Q: What does r²SCAN+U give for Cr2 O8 Ta1 Zr1 (Cmmm)?
A: The ε_2^inter(3 eV) is 0.79 and the ε_2^inter(5 eV) is 6.6.

Q: What does DFT (r2SCAN) give for NbVNiRh (Pmmm)?
A: The ε_2^inter(3 eV) is 21 and the ε_2^inter(5 eV) is 11.

Task: estimate the DFT (r2SCAN) result for C1 Sc6 Sn2 (Fm-3m).
Answer: ε_2^inter(0.5 eV) 45, ε_2^inter(0.75 eV) 25, ε_2^inter(1 eV) 10, ε_2^inter(1.25 eV) 12, ε_2^inter(1.5 eV) 13 and ε_2^inter(2 eV) 12

Q: What does DFT (r2SCAN) give for Cu2 F8 In1 (I422)?
A: The ε_2^inter(0.5 eV) is 0.16, the ε_2^inter(0.75 eV) is 0.00, the ε_2^inter(1 eV) is 0.04, the ε_2^inter(1.25 eV) is 0.55, the ε_2^inter(1.5 eV) is 0.57 and the ε_2^inter(2 eV) is 0.42.

Task: estimate the r²SCAN+rVV10 result for Ca3YSe4 (Cmmm).
Answer: ε_2^inter(3 eV) 0.30 and ε_2^inter(5 eV) 5.5

Task: estimate the DFT (r2SCAN) result for Cu5 Ge1 Pt2 (Pbam).
Answer: ε_2^inter(3 eV) 11 and ε_2^inter(5 eV) 5.8

Task: estimate the DFT (r2SCAN) result for Cu1 Si2 Zr1 (P4/nmm).
Answer: ε_2^inter(3 eV) 15 and ε_2^inter(5 eV) 12

Task: estimate the DFT (r2SCAN) result for Ag3 Al4 (R-3m).
Answer: ε_2^inter(0.5 eV) 143, ε_2^inter(0.75 eV) 59, ε_2^inter(1 eV) 45, ε_2^inter(1.25 eV) 46, ε_2^inter(1.5 eV) 44 and ε_2^inter(2 eV) 26

Q: What does DFT (r2SCAN) give for Ge3 La2 P1 Pt4 (Pm)?
A: The ε_2^inter(3 eV) is 10 and the ε_2^inter(5 eV) is 8.1.

Q: What does DFT (r2SCAN) give for Nb1 Ni12 Sn3 (P4/mmm)?
A: The ε_2^inter(0.5 eV) is 45, the ε_2^inter(0.75 eV) is 68, the ε_2^inter(1 eV) is 74, the ε_2^inter(1.25 eV) is 59, the ε_2^inter(1.5 eV) is 46 and the ε_2^inter(2 eV) is 22.

Q: What does DFT (r2SCAN) give for Al10 Os2 Yb1 (Cmcm)?
A: The ε_2^inter(3 eV) is 21 and the ε_2^inter(5 eV) is 11.

Task: estimate the r²SCAN+rVV10 result for La4BiAs2Se (P2/m).
Answer: ε_2^inter(3 eV) 8.3 and ε_2^inter(5 eV) 8.5

Q: What does DFT (r2SCAN) give for La4 Pd1 Rh3 (Pmm2)?
A: The ε_2^inter(0.5 eV) is 32, the ε_2^inter(0.75 eV) is 29, the ε_2^inter(1 eV) is 33, the ε_2^inter(1.25 eV) is 29, the ε_2^inter(1.5 eV) is 25 and the ε_2^inter(2 eV) is 25.

Q: What does DFT (r2SCAN) give for Zr6NiS2 (P-62m)?
A: The ε_2^inter(3 eV) is 14 and the ε_2^inter(5 eV) is 9.0.

Q: What does DFT (r2SCAN) give for Ag2 Pd9 Sc1 (P4/mmm)?
A: The ε_2^inter(3 eV) is 11 and the ε_2^inter(5 eV) is 5.7.

Task: estimate the r²SCAN+rVV10 result for Pd1 Se2 Te1 Y4 (P2/m).
Answer: ε_2^inter(0.5 eV) 38, ε_2^inter(0.75 eV) 29, ε_2^inter(1 eV) 21, ε_2^inter(1.25 eV) 12, ε_2^inter(1.5 eV) 8.8 and ε_2^inter(2 eV) 6.9